Calculated properties

r²SCAN on HSE06 geometries gives interstitial N next to interstitial N in wurtzite GaN (P63mc) (charge +1, spin 1/2, about C1 symmetry, nucleus: Ga with 4 N at 1.93 to 1.94 Å, 2.72 Å from the atom with the most spin) a nuclear quadrupole coupling constant (NQCC) of gallium-69 of 15.6 MHz and a spin-up minus spin-down electron count in the atom's Voronoi cell of 0.007 electrons. DD-PBE0 on HSE06 geometries predicts that the H_{i}-Fe_{Ga} complex in β-Ga2O3 (C2/m, No. 12) (charge +1, spin 5/2, on the Ga site with 6 O at a mean 2.00 Å, about Cs symmetry, nucleus: Ga with 6 O at 1.93 to 2.08 Å, 3.06 Å from the atom with the most spin, mean of 2 alike) has a nuclear quadrupole coupling constant (NQCC) of gallium-69 of 9.34 MHz and a spin-up minus spin-down electron count in the atom's Voronoi cell of 0.003 electrons. DD-PBE0 on HSE06 geometries gives the F_{i}-F_{O} complex in InGaZnO4 (P2/m, No. 10) (Ga and Zn ordered in rows, charge +2, spin 1, on the O site with 2 Ga and 2 Zn at a mean 1.99 Å, about C1 symmetry, nucleus: Ga with 5 O at 1.87 to 2.07 Å, 1.94 Å from the atom with the most spin) (remark: the defect's images may have set the spin's place) a nuclear quadrupole coupling constant (NQCC) of gallium-69 of 19.8 MHz and a spin-up minus spin-down electron count in the atom's Voronoi cell of -0.009 electrons.